Simulation summary

Task: estimate the PET-OMAD-S (machine-learned potential) result for ZrW$_5$N$_6$ (space group P$\bar{3}$1m, trigonal) (-0.5% axial strain in the [1$\bar{1}$00] direction).
Answer: total energy per atom referenced to zero strain 0.308 meV atom⁻¹ and uniaxial stress σ (positive in tension) -2.017 GPa

Q: What does PET-OMat-S+D3(BJ) (machine-learned potential) give for Sc4InN5 (space group Immm) (+1.5% biaxial strain in the (100) plane)?
A: The total energy per atom referenced to zero strain is 6.814 meV atom⁻¹ and the average in-plane stress (σ$_{xx}$ + σ$_{yy}$)/2 (tensile > 0) is 6.254 GPa.

Q: What does PET-OMat-S (machine-learned potential) give for Sr$_2$HfMnO$_6$ (space group P4/mmm, tetragonal) (uniaxially strained by -3% along [001], zero transverse strain) (remark: not the ground state)?
A: The total energy per atom referenced to zero strain is 12.48 meV atom⁻¹ and the uniaxial stress σ (positive in tension) is -10.76 GPa.

Q: What does PBE give for hexagonal WSi$_2$ (space group P6$_2$22, hexagonal) (-2.4% isotropic strain within the (0001) plane)?
A: The total energy per atom referenced to zero strain is 22.18 meV atom⁻¹ and the average in-plane stress (σ$_{xx}$ + σ$_{yy}$)/2 (tensile > 0) is -11.15 GPa.

Q: What does MACE-MPA-0 (machine-learned potential) give for Al3NP2 (space group C222) (+2% uniaxial strain along [100])?
A: The total energy per atom referenced to zero strain is 1.537 meV atom⁻¹ and the uniaxial stress σ (positive in tension) is 1.514 GPa.

Task: estimate the rigid-ion Morse (force field) result for MgZnO$_2$ (space group C2/m, monoclinic) (uniaxially strained by +2% along [001], zero transverse strain).
Answer: total energy per atom referenced to zero strain 3.597 meV atom⁻¹ and uniaxial stress σ (positive in tension) 6.077 GPa

Q: What does PET-MAD-S 1.6 (machine-learned potential) give for Hg5SSe4 (space group R3m) (-1% uniaxial strain along [0001])?
A: The total energy per atom referenced to zero strain is 0.459 meV atom⁻¹ and the uniaxial stress σ (positive in tension) is -0.521 GPa.

Task: estimate the r²SCAN result for Ba2ScNbO6 (space group P4/mmm) (-0.5% uniaxial strain along [110]).
Answer: total energy per atom referenced to zero strain 0.339 meV atom⁻¹ and uniaxial stress σ (positive in tension) -1.304 GPa

Task: estimate the PET-OMAD-S (machine-learned potential) result for Ta2NbMoC4 (space group Cm) (+2.4% biaxial strain in the (001) plane, other dimensions held).
Answer: total energy per atom referenced to zero strain 25.66 meV atom⁻¹ and average in-plane stress (σ$_{xx}$ + σ$_{yy}$)/2 (tensile > 0) 14.90 GPa

Task: estimate the PET-OMAD-S (machine-learned potential) result for Ge$_3$Si$_3$N$_8$ (space group Imm2, orthorhombic) (uniaxially strained by +2.25% along [100], zero transverse strain).
Answer: total energy per atom referenced to zero strain 7.840 meV atom⁻¹ and uniaxial stress σ (positive in tension) 11.55 GPa

Task: estimate the MACE-MPA-0 (machine-learned potential) result for LiAgSe (space group P4/nmm) (+1% biaxial strain in the (001) plane).
Answer: total energy per atom referenced to zero strain 0.856 meV atom⁻¹ and average in-plane stress (σ$_{xx}$ + σ$_{yy}$)/2 (tensile > 0) 0.718 GPa

Task: estimate the Tersoff (force field) result for Ge3Si (space group R-3m) (+1.5% biaxial strain in the (0001) plane, other dimensions held).
Answer: total energy per atom referenced to zero strain 6.196 meV atom⁻¹ and average in-plane stress (σ$_{xx}$ + σ$_{yy}$)/2 (tensile > 0) 2.910 GPa

Q: What does rigid-ion Morse (force field) give for SnO$_2$ (space group I4/m, tetragonal) (uniaxially strained by +1.6% along [001], zero transverse strain)?
A: The total energy per atom referenced to zero strain is 3.679 meV atom⁻¹ and the uniaxial stress σ (positive in tension) is 4.829 GPa.

Task: estimate the PBE+D3(BJ) result for rhombohedral Sb2SSeTe (space group R3m) (-0.75% biaxial strain in the (0001) plane).
Answer: total energy per atom referenced to zero strain 0.881 meV atom⁻¹ and average in-plane stress (σ$_{xx}$ + σ$_{yy}$)/2 (tensile > 0) -0.696 GPa

Q: What does PET-MAD-S 1.6 (machine-learned potential) give for Ba$_2$Bi$_2$O$_2$Se$_3$ (space group C2/m, monoclinic) (uniaxially strained by +1.5% along [010], zero transverse strain)?
A: The total energy per atom referenced to zero strain is 1.521 meV atom⁻¹ and the uniaxial stress σ (positive in tension) is 1.188 GPa.

Task: estimate the PBEsol result for a sheet of PbSnNF (-2.4% biaxial strain in its plane).
Answer: total energy per atom referenced to zero strain 8.998 meV atom⁻¹ and avg. in-plane σ$_{2D}$ (tension > 0) -1.462 N/m

Q: What does MACE-MPA-0 (machine-learned potential) give for CdSnO$_3$ (space group R32, rhombohedral) (+3% isotropic strain within the (11$\bar{2}$0) plane)?
A: The total energy per atom referenced to zero strain is 13.11 meV atom⁻¹ and the average in-plane stress (σ$_{xx}$ + σ$_{yy}$)/2 (tensile > 0) is 5.057 GPa.

Task: estimate the MACE-MPA-0 (machine-learned potential) result for LuVIn (space group Fmm2, orthorhombic) (+1.5% biaxial strain parallel to (010), zero out-of-plane strain).
Answer: total energy per atom referenced to zero strain 4.390 meV atom⁻¹ and average in-plane stress (σ$_{xx}$ + σ$_{yy}$)/2 (tensile > 0) 2.128 GPa

Q: What does MACE-MPA-0 (machine-learned potential) give for Au$_7$Cu (space group C2/m, monoclinic) (+3% biaxial strain parallel to (100), zero out-of-plane strain)?
A: The total energy per atom referenced to zero strain is 24.11 meV atom⁻¹ and the average in-plane stress (σ$_{xx}$ + σ$_{yy}$)/2 (tensile > 0) is 6.672 GPa.

Task: estimate the PBEsol result for InAl$_3$N$_4$ (space group P3m1, trigonal) (-2.4% axial strain in the [0001] direction).
Answer: total energy per atom referenced to zero strain 6.198 meV atom⁻¹ and uniaxial stress σ (positive in tension) -6.804 GPa

Task: estimate the Stillinger-Weber (force field) result for ZnS (space group P6$_3$mc, hexagonal) (+1.6% isotropic strain within the (0001) plane).
Answer: total energy per atom referenced to zero strain 3.028 meV atom⁻¹ and average in-plane stress (σ$_{xx}$ + σ$_{yy}$)/2 (tensile > 0) 1.505 GPa

Q: What does LDA give for 1T-SnSe$_2$ (-2.25% axial strain in the [1$\bar{1}$00] direction)?
A: The total energy per atom referenced to zero strain is 3.793 meV atom⁻¹ and the uniaxial stress σ (positive in tension) is -2.165 GPa.

Q: What does PET-OMat-S (machine-learned potential) give for a sheet of GeBiSbTe4 (+2% uniaxial strain in its plane, at right angles to a shortest lattice vector, other dimensions held)?
A: The total energy per atom referenced to zero strain is 1.718 meV atom⁻¹ and the σ$_{2D}$ (uniaxial, tensile positive) is 1.153 N/m.

Q: What does PBEsol give for HfZr$_3$O$_8$ (space group Pmm2, orthorhombic) (+1.2% axial strain in the [001] direction)?
A: The total energy per atom referenced to zero strain is 1.241 meV atom⁻¹ and the uniaxial stress σ (positive in tension) is 3.412 GPa.